Computed values

Formula & Symmetry & System & Functional & Remark & Result \\
\hline
otherwise H-saturated Si(111) surface & - & band of the rock of BH2 bonded to Si (one mode per cell) at the reacting site after the step BH3(g) → BH2* + H* (at two neighbouring top atoms (bare Si and bare Si)), computational cell 1.2 nm² in area & r2SCAN+rVV10 & the product may have lower forms & vibrational frequency in the harmonic approximation 619 cm⁻¹; harmonic frequency with H replaced by D 500 cm⁻¹ \\
molybdenite (MoS2) & P63/mmc, No. 194 & rhenium dopant on a molybdenum site next to hydrogen in an interstitial position, 2H polytype, at the measured lattice, charge 0, Cs symmetry, local vibrational mode: the 2nd highest of 3, a bend or wag of H across its bond to S & r2SCAN & - & vibrational frequency in the harmonic approximation 837 cm⁻¹; harmonic wavenumber with deuterium substituted for the hydrogen atom of the defect 599 cm⁻¹ \\
4H-SiC & P63mc, No. 186 & silicon-on-carbon antisite defect next to the carbon vacancy, 4H polytype, charge +1, C1 symmetry, local vibrational mode: the highest of 2, in a phonon gap & HSE06 at r2SCAN's lattice & its lab check passed, but had no case like this & vibrational frequency in the harmonic approximation 663 cm⁻¹ \\
polar orthorhombic HfO2 & Pca21, No. 29 & silicon dopant on a hafnium site next to a strontium dopant on a hafnium site, charge -2, C1 symmetry, local vibrational mode: the 3rd highest of 3, mainly a stretch of O-Si & RPBE at r2SCAN's lattice & its lab check passed, but had no case like this; may lie within the host's longitudinal optical band & vibrational frequency in the harmonic approximation 795 cm⁻¹ \\
2H-WS2 & P63/mmc & N on S's site next to a vacancy of S, 2H polytype, at the measured lattice, charge -1, C1 symmetry, local vibrational mode: the 2nd highest of 4 & HSE06 & - & vibrational frequency in the harmonic approximation 620 cm⁻¹ \\
cubic Y2O3 & - & aluminum dopant on an yttrium site next to a nitrogen dopant on an oxygen site, charge -1, C1 symmetry, local vibrational mode: the only one found about its light atoms & RPBE at r2SCAN's lattice & its lab check passed, but had no case like this; may lie within the host's longitudinal optical band & vibrational frequency in the harmonic approximation 641 cm⁻¹ \\
Ru(0001), with a quarter layer of O in hcp hollows (2×2) & - & band of the symmetric C-H stretch of CH3 bonded to C (one mode per cell) at the reacting site after the step ZnEt2 → ZnEt* + Et*, 1.0 nm² cell & PBEsol & such values missed their lab check in r2SCAN+rVV10; the product may have lower forms & vibrational frequency in the harmonic approximation 2927 cm⁻¹ \\
alpha-cristobalite SiO2 (101) surface carrying 4.9 × 10¹⁴ single silanols/cm² & - & band of the bend of OH bonded to B (mixed with the B-O stretch of OH bonded to B; one mode per cell) at the reacting site after the step B-O-H* + Hf(NMe2)4 → B-O-Hf(NMe2)3* + HNMe2 (earlier: BCl3 binds at O-H and loses Cl as HCl, then H2O replaces the grafted group's Cl with OH, releasing HCl (twice)), computational cell 1.6 nm² in area & rev-vdW-DF2 & such values missed their lab check in r2SCAN+rVV10; the product may have lower forms & vibrational frequency in the harmonic approximation 1029 cm⁻¹ \\
a-InGaZnO4 with 6.9 surface OH sites per nm² & - & band of the bend of OH bonded to Ga and In (the higher in wavenumber of 2 such; one mode per cell) at the reacting site after the step O-Si(SiCl3)Cl2* + H2O → O-Si(SiCl3)Cl(OH)* + HCl (earlier: Si2Cl6 binds at O-H and loses Cl as HCl; SiCl3 = trichlorosilyl), computational cell 1.2 nm² in area & rev-vdW-DF2 & such values missed their lab check in r2SCAN+rVV10; one small patch, and a learned potential made the glass; the product may have lower forms & vibrational frequency in the harmonic approximation 937 cm⁻¹ \\
hydroxylated α-Al2O3(0001) surface with 15.3 bridging OH groups per nm² & - & band of the rock of CH3 bonded to Si (mixed with the bend of OH bonded to two Al; the highest in wavenumber of 3 such; 3 modes per cell) at the reacting site before the step O-SiMe3* + TiCl4 → O-TiCl3* + SiMe3Cl (earlier: SiMe3(NMe2) binds at O-H and loses NMe2 as HNMe2), computational cell 1.4 nm² in area & r2SCAN+rVV10 & such values missed their lab check in r2SCAN+rVV10 & harmonic band position averaged over modes with intensities as weights 839 cm⁻¹; harmonic frequency with H replaced by D 714 cm⁻¹ \\
uncovered (110) face of molybdenum & - & band of the C-C stretch of CH bonded to two C, Mo and Pt (mixed with the bend of CH bonded to two C and three Mo; skeletal bend at CH bonded to two C and three Mo; the lower in wavenumber of 2 such; one mode per cell) at the reacting site after the step Pt(MeCp)Me3 → Pt(MeCp)Me2* + Me*, computational cell 1.1 nm² in area & rev-vdW-DF2 & such values missed their lab check in r2SCAN+rVV10; other bonds also changed, which the equation doesn't show; the product may have lower forms & vibrational frequency in the harmonic approximation 751 cm⁻¹ \\
GaAs (gallium arsenide) & - & beryllium dopant on a gallium site next to a selenium dopant on an arsenic site, charge 0, C3v symmetry, local vibrational mode: the highest of 2, 2-fold degenerate & r2SCAN & - & vibrational frequency in the harmonic approximation 487 cm⁻¹; harmonic mode frequency ω (64-site supercell, Brillouin zone sampled at one point) 487 cm⁻¹ \\
CuAu-I ordered In0.5Ga0.5As & - & beryllium dopant on a gallium site next to a silicon dopant on an indium site, In and Ga in alternate (001) planes (the real alloy is mostly random), charge 0, C1 symmetry, local vibrational mode: the 2nd highest of 6 & HSE06 at r2SCAN's lattice & - & harmonic mode frequency ω (64-site supercell, Brillouin zone sampled at one point) 430 cm⁻¹ \\
pristine (0001) face of beta-Si3N4 & - & band of the N-C stretch of CH3 bonded to N (mixed with the C-C stretch of CH3 bonded to C; the lower in wavenumber of 2 such; one mode per cell) at the reacting site after the step Hf(NEtMe)4 → Hf(NEtMe)3* + NEtMe*, computational cell 1.5 nm² in area & r2SCAN+rVV10 & such values missed their lab check in r2SCAN+rVV10; the product may have lower forms & vibrational frequency in the harmonic approximation 989 cm⁻¹ \\
wurtzite GaN & P63mc & Mn on Ga's site next to P on N's site, charge +1, Cs but nearly C3v symmetry, local vibrational mode: the 2nd highest of 3, in a phonon gap & HSE06 at r2SCAN's lattice & its lab check passed, but had no case like this & vibrational frequency in the harmonic approximation 435 cm⁻¹ \\
AlN (aluminum nitride) & - & hafnium dopant on an aluminum site next to hydrogen in an interstitial position, charge 0, Cs symmetry, local vibrational mode: the 3rd highest of 3 & PBEsol at r2SCAN's lattice & - & vibrational frequency in the harmonic approximation 1251 cm⁻¹ \\
zinc-blende SiGe & F-43m & P on Ge's site next to interstitial O, an ordered alloy, charge +1, Cs symmetry, local vibrational mode: the highest of 7, mainly a stretch of Si-O & r2SCAN & - & vibrational frequency in the harmonic approximation 1031 cm⁻¹; harmonic mode frequency ω (64-site supercell, Brillouin zone sampled at one point) 1037 cm⁻¹; harmonic vibrational frequency with ¹⁸O substituted for ¹⁶O at the defect O atom 987 cm⁻¹; harmonic wavenumber for ²⁸Si → ³⁰Si substitution at a site 1.60 Å from the O atom of the defect 1023 cm⁻¹ \\
A-La2O3 & - & nitrogen dopant on an oxygen site, charge +4, at a 4-fold site of O, C1 but nearly Cs symmetry, local vibrational mode: the highest of 3 & RPBE at r2SCAN's lattice & its lab check passed, but had no case like this & vibrational frequency in the harmonic approximation 1037 cm⁻¹ \\
GaP (gallium phosphide) & - & nitrogen dopant on a phosphorus site next to a tellurium dopant on a phosphorus site, charge +1, Cs symmetry, local vibrational mode: the 3rd highest of 3 & RPBE at r2SCAN's lattice & - & harmonic mode frequency ω (64-site supercell, Brillouin zone sampled at one point) 466 cm⁻¹ \\
HfZrO4 & Pc & N on O's site next to Y on Hf's site, polar orthorhombic phase, Hf and Zr in alternate (001) planes, charge +3, at a 3-fold site of O, C1 symmetry, local vibrational mode: the 2nd highest of 2, mainly a stretch of O-N & PBEsol at r2SCAN's lattice & its lab check passed, but had no case like this & vibrational frequency in the harmonic approximation 982 cm⁻¹ \\
2H-WSe2 & P63/mmc, No. 194 & nitrogen dopant on a selenium site, 2H polytype, at the measured lattice, charge 0, C3v symmetry, local vibrational mode: the 2nd highest of 3, 2-fold degenerate & RPBE & - & vibrational frequency in the harmonic approximation 568 cm⁻¹ \\
diamond-cubic Ge & Fd-3m & N on Ge's site next to N on Ge's site, at the measured lattice, charge 0, D3d symmetry, local vibrational mode: the 2nd highest of 3, shared by the defect's N and N, 2-fold degenerate & HSE06 & the cell may be too small & harmonic mode frequency ω (64-site supercell, Brillouin zone sampled at one point) 600 cm⁻¹ \\
InP (indium phosphide) & - & carbon dopant on a phosphorus site next to a phosphorus-on-indium antisite defect, charge +1, C3v symmetry, local vibrational mode: the 2nd highest of 8 found about its light atoms, 2-fold degenerate & r2SCAN & further local modes may be missing & vibrational frequency in the harmonic approximation 456 cm⁻¹; harmonic mode frequency ω (64-site supercell, Brillouin zone sampled at one point) 454 cm⁻¹; harmonic vibrational wavenumber after ¹²C → ¹³C isotopic substitution of the defect's C 441 cm⁻¹ \\
quartz-type GeO2 & - & aluminum dopant on a germanium site next to a nitrogen dopant on an oxygen site, charge +1, C1 symmetry, local vibrational mode: the 5th highest of 5 found about its light atoms, in a phonon gap & r2SCAN & its lab check passed, but had no case like this & vibrational frequency in the harmonic approximation 367 cm⁻¹; harmonic frequency ω with nitrogen-15 substituted for the defect's nitrogen-14 atom 364 cm⁻¹ \\
uncovered (111) face of iridium & - & band of the bend of CH bonded to two C and Ru (the 6th highest in wavenumber of 6 such; 3 modes per cell) at the reacting site after the step RuCp2 → Ru(C5H5)* + C5H5*, computational cell 1.0 nm² in area & PBEsol & such values missed their lab check in r2SCAN+rVV10; the product may have lower forms & harmonic band position averaged over modes with intensities as weights 773 cm⁻¹ \\